Computed values

Within optB88-vdW//rev-vdW-DF2, the MoOBr* → MoBr* + O* step on Mo3Si(110) with Si termination and 8.9 O per nm² preadsorbed (1.35 nm² of surface per periodic cell) (remark: the same calculation in rev-vdW-DF2 missed its lab check on clean surfaces' barriers; the layer has a lower arrangement that the search missed; the layer rearranges into a higher form than its reference, and a lower one may exist) is found to have a difference in gas-referenced transition-state energy between the covered and clean surfaces (covered − clean) of 0.19 eV.

Within HSE06 on r2SCAN geometries, an In atom (neighbours O at 2.11, 2.15 and 2.26 Å; H at 1.84 and 1.87 Å; nearest metal In at 3.18 Å; 1.74 Å from the defect) at an O vacancy holding two H (charge 0; as two H on metals; the missing O was bonded to 3 In and 1 Zn; nearest metals In at 1.7 Å, Zn at 2.3 Å, In at 2.4 Å, In at 2.7 Å and In at 3.6 Å) in amorphous In-Zn oxide (In:Zn = 1:3) (remark: such values missed their lab check, which had only other elements; a learned potential made the glass) is found to have an indium-115 quadrupolar coupling C_Q of 243 MHz and an electric-field-gradient (EFG) asymmetry η of 0.66.

A Ga atom (neighbours O at 1.84, 1.86 and 1.89 Å; H at 1.56 Å; nearest metal Ga at 2.78 Å; 1.56 Å from the defect) at an O vacancy holding one H (charge -1; as H on metal; the missing O was bonded to 3 Ga; nearest metals Ga at 1.2 Å, Ga at 1.8 Å, Ga at 2.8 Å, Ga at 2.9 Å and Zn at 3.5 Å) in a-GaZnO (Ga:Zn = 2:1) was studied in HSE06 on r2SCAN geometries (remark: such values missed their lab check; a learned potential made the glass; metals trap two of the electrons), where its gallium-71 quadrupolar coupling C_Q equals 25.7 MHz and its electric-field-gradient (EFG) asymmetry η equals 0.62.

the reaction Ru(Me-amd)2(CO)2* → Ru(Me-amd)(CO)2* + Me-amd* on Ru(0001) precovered with 5.7 NH per nm² (1.59 nm² cell, Me-amd: N,N'-dimethylacetamidinate) was studied in harmonic transition-state theory on r2SCAN+rVV10//rev-vdW-DF2 (remark: the same calculation in rev-vdW-DF2 missed its lab check on clean surfaces' barriers; may be too fast, as any rise to the separated fragments isn't counted), where its log10 of the forward rate coefficient in s⁻¹ at 200 °C equals 6.2, its log10 of the forward rate coefficient in s⁻¹ at 300 °C equals 7.5, its log10 of the forward rate coefficient in s⁻¹ at 400 °C equals 8.4 and its log10 of the reactive sticking coefficient at 300 °C, neglecting site blocking by the layer equals 0.0.

An O atom (bonded to 1 In and 2 Zn; 2.63 Å from the defect) at interstitial H (charge -1; as a hydroxyl; nearest metals Zn at 2.3 Å, Zn at 2.4 Å, Zn at 2.7 Å, In at 2.7 Å and In at 3.0 Å) in a-InZnO (In:Zn = 2:1) was studied in DFT (r2SCAN) (remark: not checked against measurements; a learned potential made the glass; it may ionize in a larger cell; metals trap two of the electrons, and in HSE06 such forms are almost never as stable as charge +1; without the cell's charged background, about 0.2 eV higher per unit of positive charge; with the core hole its sign may differ), where its initial-state O 1s binding energy relative to the average for oxygen in the defect-free film equals -0.33 eV and its initial-state O 1s core-level binding energy shift relative to the same atom in the defect-free structure equals 0.43 eV.

Within r2SCAN on r2SCAN+rVV10 geometries, an Al atom (bonded to 3 C, and to O of the surface) of intact adsorbed AlEt3 on amorphous HfO2 surface at a coverage of 6.7 F atoms per nm² (at a coverage of 0.84/nm²) (remark: one small patch, and a learned potential made the glass; the surface is metastable, as it has a lower form) is found to have an Al Bader charge (ground state) of 2.29 e, a final-state Bader charge of Al, including the core-hole charge of 2.32 e and an adsorbate's uptake of Bader electrons in response to core ionisation (overstates the charge transfer) of 0.22.

Within DD-r2SCAN, a substitutional chlorine impurity at the sulfur site (ClS) in molybdenite (MoS2) (P63/mmc) (spin state with total moment 0 μB for defect charge +1 and 1 μB for defect charge 0) (remark: such values missed their lab check) is found to have a FWHM at 0 K of the luminescence from electron capture by a centre of charge +1 of 0.10 eV and a luminescence band width at 0 K for capture of a hole by the defect with charge 0 of 0.21 eV.

the 0/−1 couple of [TiF(OH)3(H2O)2] in water was studied in PBE0-D3(BJ)/SMD//B3LYP-D4 with 12 explicit outer waters (remark: the method's mean absolute error on like measurements is 0.19 V), where its standard potential E° vs. SHE equals -0.73 V.

Within r2SCAN ΔSCF on HSE06 geometries, an N atom (bonded to 4 Si at 1.73 to 1.97 Å; 3.0 Å from the defect's centre; 4.1 Å into the amorphous Si3N4 from the interface at the N face (000-1) of Al0.25Ga0.75N) at interstitial H (charge -1; 5.4 Å into the amorphous Si3N4 from the interface at the N face (000-1) of Al0.25Ga0.75N) in a stack of Si3N4 on polar-face Al0.25Ga0.75N (remark: atoms' shifts narrowly missed their lab check; one small model of the interface; includes a wider rearrangement of the stack) is found to have a XPS binding-energy shift of N 1s from the same atom's defect-free value of 1.21 eV.

Within DFT (r2SCAN), an interstitial potassium atom (K_i) in rutile GeO2 (P42/mnm) (in the lowest-lying minimum on its diffusion path) (remark: not checked against measurements) is found to have a relaxation volume ΔV_rel of the +1 charge state, Fermi energy at the valence band edge of 26.4 Å3 and a relaxation volume at charge +1, Fermi level at the bottom of the conduction band of 34.7 Å3.

Within HSE06-D3(BJ)//r2SCAN+rVV10, the reaction O-H* + Pd(acac)2 → O-Pd(acac)* + Hacac (first ligand exchange) on (101) surface of α-cristobalite SiO2 with 4.9 Q³ silanols per nm² (calculated in a cell of 1.63 square nanometers) (remark: r2SCAN+rVV10 missed its lab check on barriers) is found to have an intrinsic activation energy (adsorbed state to transition state) of 1.14 eV, a ΔE‡ relative to separated reactants of -0.51 eV and an E(TS) − E(adsorbed products) of 0.39 eV.

Within DFT (r2SCAN), crystalline BAs (F-43m) containing 6.25 C_B impurities per hundred B sites (2.3×10²¹ cm⁻³) (periodic neutral impurities, r2SCAN lattice of the undoped host, spin-orbit coupling neglected) (remark: the same calculation in HSE06 missed its lab check; the band is ill-defined at some k-points; the Fermi level is uncertain) is found to have an E_F − E_V of 1.691 eV.

a wurtzite Al0.67Sc0.33N(0001) film sandwiched between two Pt(111) electrodes under short-circuit boundary conditions (8 cation planes, zigzag-chain alloy, strained fcc platinum electrodes, atomically sharp interfaces, single domain, Ti interlayer substituting the first metal plane of the top electrode, polarization pointing away from the top electrode) was studied in RPBE on r2SCAN+rVV10 geometries (remark: not checked against measurements; an electrode reconstructed), where its out-of-plane internal field E_int in the film (positive if parallel to the polarization) equals 8.9 MV/cm.

Ruthenium diffusion via vacancies in cubic HfC (Fm-3m) (at a C lattice site with a paired C vacancy, rich limits bounded by the pure elements or by spontaneously forming vacancies, no competing compounds included) was studied in optB86b-vdW on r2SCAN geometries (remark: the same calculation in r2SCAN missed its lab check; diffusion in real samples may be far faster), where its Q with thermal equilibrium vacancies (Hf-rich limit) equals 2.17 eV and its Q with thermal equilibrium vacancies (C-rich limit) equals 3.58 eV.

Within HSE06 ΔSCF on r2SCAN+rVV10 geometries, a C atom (in C8H18N2W; bonded to N and 3 C; one of 2 alike) of the adsorbed product of the step O-H* + O-W(NtBu)2(NMe2)* → (O)2W(NtBu)2* + HNMe2 (earlier: W(NtBu)2(NMe2)2 binds at O-H and loses NMe2 as HNMe2) on a-InGaZnO4 functionalized with OH at 6.9 groups/nm² (at a coverage of 0.86/nm²) (remark: not checked against measurements; one small patch, and a learned potential made the glass; the surface is metastable, as it has a lower form; the product may have lower forms) is found to have a core-level C 1s binding-energy shift (relative to C bonded to N and 3 C in gaseous W(NtBu)2(NMe2)2) of -0.12 eV.

Interstitial zirconium (Zr_i) diffusion in theta-Al2O3 (path: the lowest for long-range travel along one line, charge +2) was studied in DFT (PBEsol) (remark: not checked against measurements), where its E_mig equals 1.39 eV.

Within DFT (r2SCAN), the complex formed by a substitutional sulfur impurity at the arsenic site and an interstitial hydrogen atom (S_As–H_i) in CuAu-type In0.5Ga0.5As (In and Ga in alternate (001) planes (the real alloy is mostly random), charge 0, Cs symmetry, local vibrational mode: the 5th highest of 5) (remark: may lie within the host's longitudinal optical band) is found to have a mode kinetic energy fraction on the defect S of 0.82, a fraction of the mode's kinetic energy on an In atom 2.56 Å from the defect's S (larger fraction of 2 such atoms) of 0.05, a fraction of the mode's kinetic energy on an In atom 2.56 Å from the defect's S (smaller fraction of 2 such atoms) of 0.04 and a polar angle θ of the displacement relative to c (defect S) of 88 degrees.

The 9 O atoms (those within 4 Å of the defect) at interstitial H (charge -1; as H on metal; nearest metals In at 1.7 Å, In at 2.0 Å, In at 3.1 Å, In at 3.5 Å and Ga at 3.7 Å) in amorphous indium gallium zinc oxide with an atomic ratio of In:Ga:Zn = 10:1:1 was studied in DFT (r2SCAN) (remark: not checked against measurements; a learned potential made the glass; usually not the lowest form at this charge; without the cell's charged background, about 0.2 eV higher per unit of positive charge), where its average initial-state O 1s core-level binding energy shift relative to the same atoms in the defect-free structure equals -0.22 eV.

CN adsorbed on Ir(111) already carrying 5.8 N adatoms per square nanometre (1.03 nm² of surface per periodic cell) was studied in RPBE//rev-vdW-DF2 (remark: the same calculation in rev-vdW-DF2 missed its lab check on clean surfaces), where its ΔE_f (vs. CH4(g), NH3(g), H2(g)) equals 3.14 eV and its shift in adsorption energy vs. the clean surface (positive if weaker) equals 0.21 eV.

Li on Ga's site next to Zn on Ga's site in wurtzite GaN (P63mc) (charge -1, spin 1, about Cs symmetry, nucleus: Ga with 4 N at 1.92 to 1.96 Å, 4.78 Å from the atom with the most spin, mean of 2 alike) was studied in r2SCAN on HSE06 geometries (remark: the isotropic part lacks core polarization; in a test radical the isotropic part was over 25% off the all-electron value), where its Fermi contact term for ⁶⁹Ga equals -51.7 MHz and its b(⁶⁹Ga) (axial hf term, A∥ = a + 2b) equals -0.59 MHz.

Within PBEsol at r2SCAN's lattice, the complex formed by a substitutional fluorine impurity at the oxygen site and a substitutional nitrogen impurity at the oxygen site (FO–NO) in hexagonal La2O3 (P-3m1) (charge 0, at a 6-fold site of O and a 4-fold site of O, Cs symmetry, local vibrational mode: the only one) (remark: its lab check passed, but had no case like this; may lie within the host's longitudinal optical band) is found to have a harmonic vibrational frequency of 548 cm-1.

A surface Zr atom (bonded to 6 O, and to C of the adsorbate; 1.6 Å below the adsorbate-free surface's top heavy atom) beside intact adsorbed CO on ZrO2(-111) (monoclinic, hydroxylated, bridging OH at 4.5 nm⁻²) (at a coverage of 0.75/nm²) was studied in PBEsol ΔSCF on r2SCAN+rVV10 geometries (remark: its lab check passed, but had no case like this; less sure for a transition metal in a compound), where its E_B(Zr 3d5/2) − E_B(substrate Zr 3d5/2) equals -0.20 eV.

A substitutional magnesium impurity at the aluminum site (MgAl) in rhombohedral AlLaO3 (R-3c) (spin state with total moment 1 μB for defect charge 0 and 0 μB for defect charge -1) was studied in hybrid DFT (HSE06), where its configuration-coordinate difference ΔQ between the q = 0 and q = -1 equilibrium geometries equals 2.58 amu^½ Å and its maximum ionic displacement between the 0 and -1 charge states equals 0.17 Å.

Within LAK on r2SCAN geometries, an O atom (bonded to 3 In and 1 Zn at 2.14 to 2.44 Å) in a-InZnO (In:Zn = 5:1) (pristine structure from quench run 4) (remark: such values missed their lab check; a learned potential made the glass) is found to have a ¹⁷O NMR quadrupolar coupling parameter C_Q of 3.28 MHz.

The recoil ejection of SiBr from the surface of bare p(2×2) buckled-dimer (100) surface of silicon modified by adding 5.1 bromine atoms per square nanometer (1.18 nm² cell, 0 K, initial velocity along the outward normal given to the whole SiBr unit, which is anchored by 3 Si-Si bonds and whose Si sits 2.10 Å below the top atom) was studied in r2SCAN molecular dynamics (remark: this method missed its lab check on differences between elements' cohesive energies; a weaker kick already tears the group apart; the threshold for a recoil of one of its atoms alone could be quite different), where its min. recoil energy required for ejection equals 16.7 eV and its ratio of the recoil energy threshold to the removal energy with atoms held fixed equals 2.74.

A surface S atom (bonded to H and Ge, and to Zn of the adsorbate; 0.2 Å below the adsorbate-free surface's top heavy atom) beside the adsorbed product of the step S-H* + ZnEt2 → S-ZnEt* + C2H6 on SH- and H-passivated Ge(100)-2×1 (one of each per dimer, SH lining one side of the row and H the other) (at a coverage of 0.78/nm²) was studied in r2SCAN on r2SCAN+rVV10 geometries (remark: the product may have lower forms), where its S Bader charge (ground state) equals -0.37 e and its final-state Bader charge of S, including the core-hole charge equals -0.30 e.

Within hybrid DFT (HSE06), the V_Ga-H complex near the interface of SiO2 on polar GaN faces (Ga-face GaN(0001)/SiO2, interface no. 1, 3.3 Å on the GaN side) (remark: one site in one model; one charge is only metastable; the defect moves or rebonds away from this site; a broken-symmetry spin state; this method missed its lab check) is found to have an E(+2/+1) − E_V, with E_V of GaN of -0.07 eV.

Within HSE06 (partly with r2SCAN force constants) + T-matrix and Boltzmann transport, As on O's site in rutile SnO2 (P42/mnm) (charge +3, As relaxed off the site, like an interstitial beside a vacancy, no free-carrier scattering, 1e20 defects/cm³, averaged over directions) (remark: the same calculation in r2SCAN missed its lab check on dopants that give free carriers) is found to have a lattice thermal conductivity κ_L at 300 K in the mass-only approximation for defect scattering of 43.1 W/mK.

Within r2SCAN on HSE06 geometries, a substitutional rhodium impurity at the titanium site (RhTi) in rutile TiO2 (charge +1, spin 1, about Cs symmetry, nucleus: O with 1 Rh at 1.96 Å and 2 Ti at 1.96 to 2.00 Å, 1.96 Å from the atom with the most spin, mean of 4 alike) is found to have a ¹⁷O NQCC of -4.91 MHz and a N↑ − N↓ in the atom's Voronoi cell of 0.090 electrons.

A Zn atom (bonded to 4 O; 2.61 Å from the defect) at interstitial H (charge -1; as H on metal; nearest metals In at 1.8 Å, Zn at 2.6 Å, In at 3.1 Å, Zn at 3.1 Å and Zn at 3.1 Å) in a-InZnO (In:Zn = 1:1) was studied in LAK on r2SCAN geometries (remark: such values missed their lab check; a learned potential made the glass; usually not the lowest form at this charge), where its ⁶⁷Zn quadrupolar coupling constant C_Q equals -23.6 MHz.

Within RPBE//r2SCAN+rVV10, the reaction Hf* + 4 F* + 3 SiH4(g) → Hf vacancy + HfH3F(g) + 3 SiH3F(g) at a top Hf atom (originally bonded to 6 F) on amorphous HfOF2 (a-HfOF2) (simulation cell with a 1.39 nm² cross-section parallel to the surface) (remark: r2SCAN+rVV10 missed its lab check on which materials etch; one site of one small amorphous model) is found to have an overall reaction energy, normalized per atom removed of 4.33 eV.

Within HISS + transition-state theory with a kT/h prefactor, an As DB with one Al, one Ga and one In back bond near the Al2O3/As-terminated In0.5Ga0.5As(001) interface (1.1 Å into the In0.5Ga0.5As from interface 1, the upper As-terminated (001) face of In0.5Ga0.5As against Al2O3, total charge 0, reaction: As-H + H′2 → As-H′ + HH′) (remark: one path at one site in one model; an end point may not be fully relaxed; more than one step, with one saddle converged; not checked against measurements) is found to have a base-10 logarithm of the zero-point-corrected forward rate in s⁻¹ at 125 °C of 1.2, a base-10 logarithm of the zero-point-corrected forward rate in s⁻¹ at 400 °C of 6.2, a log10(k_rev/s⁻¹) with zero-point energy correction at 125 °C of 1.2 and a log10(k_rev/s⁻¹) with zero-point energy correction at 400 °C of 6.2.